Simulation summary

When the (100) face of Ti-Ir-Al compound TiIrAl2 (I-4m2, tetragonal) (9.7 Å film) is calculated with PET-OMAD-S (machine-learned potential), the specific surface energy is 1.8 J/m2. When the (110) face of Ba-Cu-Ga compound Ba8CuGa2 (C2/m, monoclinic) (10.8 Å film) is calculated with PET-OMat-S (machine-learned potential), the specific surface energy is 0.1 J/m2. When the (11-20) face of Ba-Sr-Mg-Pd compound BaSrMgPd (R3m, rhombohedral) (9.1 Å film) is calculated with AM05, the DOS near E_F (about ±0.2 eV) is 0.519 states/eV per atom. When a neutral Si vacancy in Y8Si3Te3Se (R-3m) (30-atom cell) is calculated with HSE06, the DOS near E_F (about ±0.4 eV) is 0.385 states/eV per atom. We ran HSE06 on the InGaNAs (010) surface (Cm, monoclinic) (9.2 Å film) (remark: doubtful: it includes the strain energy of another functional's geometry) and found that its specific surface energy is 0.2 J/m2. When the Mn-Pt-Co-Ni compound MnPt4Co3Ni (Imm2, orthorhombic) is calculated with PBEsol, the DOS near E_F (about ±0.4 eV) is 1.107 states/eV per atom, the spin polarisation near the Fermi level is -29.51 %, the maximum spin magnetic moment on a single atom is 3.202 μB and the alloy formation enthalpy from the I4/mmm parent compounds MnPt4Ni4 and MnPt4Co4 is -0.773 meV/atom. We ran r²SCAN on a neutral Mg vacancy defect (site 2 of 3) in Mg3CdZn2Se6 (magnesium cadmium zinc selenide) (Cm, monoclinic) (36-atom cell) (remark: doubtful: the moment doesn't fit the electron count, so bands are partly filled on this k-mesh) and found that its cell spin magnetic moment is 1.805 μB and its maximum spin magnetic moment on a single atom is 0.307 μB. We ran PBEsol on the (10-10) face of Mo-Co-Al compound Mo3Co3Al2 (R32, rhombohedral) (10.0 Å film) and found that its specific surface energy is 2.5 J/m2. When a nanosheet of ZrS2I2 (C2/m, monoclinic) (2 layers) is calculated with TASK, the ionization potential is 6.4 eV. When CoPd3Se6 (cobalt palladium selenide) (R-3, rhombohedral) is calculated with r²SCAN, the bulk modulus B is 67 GPa. We ran PBEsol on YSc2Te4 (yttrium scandium telluride) (C2/m, monoclinic) and found that its DOS near E_F (about ±0.2 eV) is 0.501 states/eV per atom, its Voigt–Reuss–Hill shear modulus is 24.65 GPa, its Young's modulus (Voigt–Reuss–Hill average) is 62.71 GPa, its Poisson's ratio ν_H in the Hill approximation is 0.272, its longitudinal sound velocity v_l (polycrystalline) is 3.765 km s⁻¹ and its transverse wave speed c_T in a polycrystalline solid is 2.107 km s⁻¹. We ran PBEsol on a film, in (010) orientation, of Mg-In-Sn compound MgIn3Sn2 (about 14 Å thick (on the ordered crystal's own axes)) and found that its cell length a is 4.382 angstrom, its cell length b is 4.794 angstrom, its average nearest-neighbor distance is 3.153 angstrom and its out-of-plane distance between the outermost atoms is 11.76 angstrom. We ran r²SCAN on a film, in (110) orientation, of Y-Zn-In compound Y2ZnIn (about 8 Å thick) and found that its vacuum work function is 3.7 eV. We ran HSE06 on a Pb atom occupying an As lattice site in Ag2InAsTe4 (I-4, tetragonal) (1 in 4) (remark: doubtful) and found that its computed max. energy gap near E_F is 0.538 eV. We ran r²SCAN on a neutral C vacancy defect (next to 4 Nb) in Nb2TiSiC4 (P3m1, trigonal) (32-atom cell) and found that its DOS near E_F (about ±0.4 eV) is 0.315 states/eV per atom. We ran PBEsol on Rb substituting for Ba in BaSrGe2 (Pmc21) (1 in 8) and found that its energy of substitution is 1.3 eV.